Pb2BiNbO6 in R3 | HSE06 hybrid DFT | computed energy band gap: 3.9 eV
CaIn2Te4 in Cccm | r2SCAN+rVV10 | formation energy per atom: -0.8 eV atom⁻¹
Sc2Ta4O2Se11 in P-1 | r2SCAN+rVV10 | cell volume per atom: 23 Å3/atom
K2TlAlS4 in I-4 | r2SCAN meta-GGA | net magnetization: 0.0 Bohr magnetons per atom
TlBr in P6_3/mmc, temperature: 300 | PET-OMAD, anharmonic (SCPH), static frequency at 300 K (on a structure that the potential relaxed and DFT didn't) | static SCPH frequency of the lowest zone-center optical mode at room temperature using an MLIP: 19 cm-1
Li10AuN3 in Pmmm | r2SCAN+rVV10, averaged at 300 K | ⟨mh*⟩: 1.24 m_e
NaHf3N4 in R-3m | r2SCAN meta-GGA | formation energy per atom: -1.7 eV atom⁻¹
Rb2Nb4O5F2 in I4/mmm | anisotropic Eliashberg theory in r2SCAN | superconducting transition temperature from anisotropic Eliashberg theory with the r2SCAN functional: 0.0 K
Li2Cu in I4/mmm | r2SCAN meta-GGA | formation energy per atom: 0.0 eV atom⁻¹
TiWRe2 in Fm-3m | DFT (PBEsol) | ρel-ph (T = 300 K, lowest-resistivity direction): 9.74 uOhm cm | electrical resistivity anisotropy ratio (max/min): 1.00 | phonon-limited electrical resistivity at 77 K from the Ziman formula: 1.19 uOhm cm | temperature coefficient of the phonon-limited resistivity at room temperature: 0.38 % per K | Drude transport lifetime τtr at room temperature: 27.6 fs | PBEsol plasma energy: 4.27 eV
Ba3AcGaSi7 in P-6m2 | r2SCAN meta-GGA | net magnetization: 0.0 Bohr magnetons per atom
TiRh5Ir4 in R-3m | r2SCAN meta-GGA | volumetric mass density: 15.79 g/cm3 | cohesive energy (E_coh): 6.35 eV atom⁻¹ | total density of states (TDOS) at EF: 0.736 per eV per atom